Computed values

r2SCAN+U+rVV10 predicts that CoCs3O3 [Cmcm] has a splitting between the top valence band and the next same-spin band of 0.02 eV.